First-principles data

When hexagonal Hf₂ZrNbN₄(11-20) [P-6m2] (film 4.6 angstroms in thickness) is calculated with DFT-PBEsol, the density of states within about 0.2 eV of the Fermi level is 0.741 states/eV per atom.
When rhombohedral Cd₂Hg₃S₂Te₃(11-20) [R3m] (film 6.6 angstroms in thickness) is calculated with HISS, the calculated smallest direct gap is 1.967 eV.
When tetragonal FeRhAl₂(1 1 0) [P4/mmm] (film 6.2 angstroms in thickness) is calculated with DFT-PBEsol, the work function is 4.81 eV.
We ran SevenNet-l3i5 (machine-learned potential) on a neutral Ni monovacancy in tetragonal ScNiGa₅ [P4/mmm] (supercell size: 28 atoms, reference: pure elements) and found that its formation energy is 1.29 eV.
When orthorhombic Ag₂GeTe₃(0 1 0) [Cmc2₁] (film 11.4 angstroms in thickness) is calculated with DFT (r2SCAN), the ionization energy is 5.16 eV.
We ran DFT (LDA) on orthorhombic TaIr₅ [Cmmm] and found that its volume is 14.3 Å³/atom.
We ran DFT (r2SCAN) on a Ca atom occupying a Zr lattice site in hexagonal zirconium monotelluride [P-6m2] (5.56% Ca-doped) and found that its lattice constant a is 3.826 Å, its lattice constant c is 3.880 Å, its mean distance from the doped site to its 6 nearest neighbours is 2.992 Å and its change in volume per atom is 1.313 %.
When the (100) surface of CrRu2 [C2/m] (4.6 Å film) is calculated with MACE-MPA-0 (machine-learned potential), the surface energy is 2.67 J/m2.
We ran DFT (r2SCAN) on an Y atom occupying a Lu lattice site in scheelite-type lutetium orthovanadate [I4₁/a] (1 out of 4) and found that its substitution energy is -0.25 eV.
We ran SevenNet-0 (machine-learned potential) on orthorhombic Ta₂AlC [Cmcm] and found that its volume is 14.5 Å³/atom.
When Au4In3Sn2Sb [P3m1] is calculated with DFT-PBEsol, the density of states within about 0.4 eV of the Fermi level is 0.381 states/eV per atom.
When orthorhombic Ta₂Zn₃Al₃ [Pmmm] is calculated with DFT (r2SCAN), the density of states within about 0.4 eV of the Fermi level is 0.293 states/eV per atom.